Task: estimate the DFT-r2SCAN result for Tl2BaO2 (R-3m, rhombohedral).
Answer: shear modulus 11 GPa and Young's modulus 30 GPa

Task: estimate the Meep, on r2SCAN result for Sc3Cu3Zn (Cmcm, orthorhombic).
Answer: wire-grid extinction ratio at 365 nm 20.4 dB and wire-grid transmittance at 365 nm 64 %

Task: estimate the r2SCAN, without spin-orbit coupling, over all directions result for LuRhO3 perovskite.
Answer: mean electron effective mass 3.16 electron masses

Task: estimate the DFT-r2SCAN result for the (110) surface of LiAlSi (F-43m).
Answer: work function 3.89 eV

Task: estimate the DFT-r2SCAN result for Sm2Dy3Ge4 (P21/c) (remark: 4f moments left out).
Answer: net magnetic moment 0.00 μB per atom

Task: estimate the DFT-r2SCAN result for ZnB4O7 (Cmcm).
Answer: formation energy -2.40 eV per atom

Q: What does DFT-r2SCAN give for a (31-1) slab of Y2C2Te (C2/c, monoclinic)?
A: The surface energy is 0.59 J/m².

Q: What does r2SCAN with the gap of VASP's G₀W₀@r2SCAN, with independent particles give for BaLaMgRuO6 (I-4, tetragonal) (gap: G0W0, wavelength: 365, period: 100, width: 30, height: 150)?
A: The film's refractive index n at 365 nm is 2.68 and the film's extinction coefficient k at 365 nm is 0.25.

Task: estimate the DD-RSH-CAM with spin-orbit coupling result for Ag3AsSe4 (Pmn21).
Answer: theoretical excess of the least direct gap over the band gap by DD-RSH-CAM 0.00 eV

Q: What does r2SCAN+U, with HSE06's ε∞ give for NiVO3 (P-1, triclinic)?
A: The highest vibration at Γ, with the longitudinal shift is 835 cm⁻¹ and the largest principal refractive index is 2.53.

Task: estimate the DFT-r2SCAN result for CaCd2O3 (Immm).
Answer: lattice thermal conductivity along a at 300 K by the Boltzmann equation in r2SCAN 9.54 W/(m K), lattice thermal conductivity along b at 300 K by the Boltzmann equation in r2SCAN 8.79 W/(m K), lattice thermal conductivity along c at 300 K by the Boltzmann equation in r2SCAN 7.98 W/(m K), free path beyond which half of the heat is carried at 300 K by the Boltzmann equation in r2SCAN 131.4 nm, mean lattice thermal conductivity with one isotope of each element at 300 K by the Boltzmann equation in r2SCAN 8.85 W/(m K) and share of the heat-carrying phonons' scattering that is by four-phonon collisions at 300 K by the Boltzmann equation in r2SCAN 14.7 %

Task: estimate the DFT-r2SCAN result for ZrTi2O (Cmmm, orthorhombic).
Answer: volume 14.8 Å³ per atom

Task: estimate the DFT-r2SCAN result for a (10-1) slab of Ag3ZnIn (P2_1/m, monoclinic).
Answer: work function 4.23 eV

Q: What does r2SCAN+rVV10, for the best-conducting or the mean polarisation give for BaPd3Sb2 (C2/m, monoclinic) (remark: above a zero of ε1 at 2.62 eV that is too damped to count)?
A: The energy of the lowest plasmon for the best-conducting or the mean polarisation is 11.86 eV.

Task: estimate the r2SCAN+U result for murdochite-type Ni6MnO8 (Fm-3m).
Answer: shear modulus 96 GPa and Young's modulus 245 GPa

Q: What does DFT-PBEsol give for Nb4CrSi3 (I4/mcm, tetragonal)?
A: The shear modulus is 114 GPa and the Young's modulus is 290 GPa.

Task: estimate the r2SCAN+rVV10 result for a (10-14) slab of KInO2 (R-3m, rhombohedral).
Answer: surface energy 0.75 J/m²

Q: What does r2SCAN+rVV10, with independent particles give for ordered HgTe0.75S0.25 (Pmn2_1, orthorhombic)?
A: The film's extinction coefficient k at 248 nm is 1.12 and the film's refractive index n at 248 nm is 2.21.

Q: What does DFT-r2SCAN give for AgPtO2 (P2/m, monoclinic)?
A: The volume is 13.6 Å³ per atom.

Q: What does r2SCAN+rVV10 give for MgP2 (Pna2_1, orthorhombic)?
A: The density is 2.08 g/cm³, the energy above competing phases is 78 meV/atom and the cohesive energy is 3.43 eV/atom.

Q: What does rev-vdW-DF2 give for N2O (Pnma, orthorhombic)?
A: The net magnetic moment is 0.00 μB per atom.

Task: estimate the a photodiode's simulation (drift-diffusion, with G0W0's gap and AMSET on r2SCAN's bands) result for In2Te2S (Cc, monoclinic) (wavelength: 405, thickness: 500, diameter: 20, bias: 1.2, gap: G0W0, bands: semilocal).
Answer: photodiode bandwidth 31.31 GHz, quantum efficiency at 405 nm 100 %, bandwidth-efficiency product 31.307 GHz and saturation current density 5082.1 A/cm²

Task: estimate the r2SCAN+DMFT at 600 K with J = 1.1 eV and a fixed double counting result for Fe6CoGe (R-3m, rhombohedral) (j: 1.1, double counting: fixed, bands: r2scan, kelvin: 600).
Answer: resistivity's change with a tenth of the assumed scattering rate 5 %, paramagnet's power factor at 600 K by DMFT 0.2 μW/(cm K²) and paramagnet's electronic thermal conductivity at 600 K by DMFT 11.2 W/(m K)

Task: estimate the DFT-r2SCAN result for the (230) surface of Mg2GaSbN4 (Pc).
Answer: surface energy 1.58 J/m²

Q: What does r2SCAN+rVV10, from the Fermi surface give for 1T-LiTiSe2?
A: The mean plasma frequency is 1.62 eV.

Q: What does DFT-r2SCAN give for a (310) slab of Zr4WN4 (I4/m, tetragonal)?
A: The work function is 2.59 eV.

Q: What does DFT-r2SCAN give for GeSe2 (Fd-3m)?
A: The free path beyond which half of the heat is carried at 300 K by the Boltzmann equation in r2SCAN is 27.5 nm and the share of the heat-carrying phonons' scattering that is by four-phonon collisions at 300 K by the Boltzmann equation in r2SCAN is 4.3 %.

Q: What does DFT-r2SCAN give for Co3B2 (P4/mbm, tetragonal)?
A: The largest atomic moment is 1.60 μB, the magnetisation is 1.13 T, the size of the spin polarisation at Fermi level is 51 % and the lead of parallel spins over the best other order is 31 meV per magnetic atom.

Q: What does AMSET without the carriers' screening of phonons (r2SCAN's bands fitted to HSE06's, without spin-orbit coupling) give for Na3TeF (Pm-3m, cubic) (temperature: 900, bands: hse06, carriers: holes, doping: 19)?
A: The mobility of holes at 900 K by AMSET is 2 cm²/(V s), the mobility of holes at 900 K by AMSET along the second-best axis is 2 cm²/(V s), the share of polar phonons in the pure crystal's scattering of holes at 900 K is 96 %, the rate at which polar phonons scatter holes in the pure crystal at 900 K is 1092.9 per ps, the mobility with 10¹⁹ holes per cm³ at 900 K by AMSET is 2 cm²/(V s) and the conductivity with 10¹⁹ holes per cm³ at 900 K by AMSET is 3 S/cm.

Q: What does DFT-r2SCAN give for TbZrB4 (P6/mmm)?
A: The shear modulus is 200 GPa and the Young's modulus is 452 GPa.

Task: estimate the DFT-r2SCAN result for Ga2GeS (I-42d, tetragonal).
Answer: electron-phonon coupling λ with 0.1 holes per atom in r2SCAN 1.41, logarithmic mean energy of the phonons that couple with 0.1 holes per atom in r2SCAN 12.6 meV, superconducting temperature by anisotropic theory with 0.1 holes per atom in r2SCAN 16.8 K and superconducting temperature with 0.1 holes per atom in r2SCAN 17.1 K

Task: estimate the DFT-r2SCAN result for SmMn6Sn4Ge2 (P6/mmm, hexagonal).
Answer: volume 18.2 Å³ per atom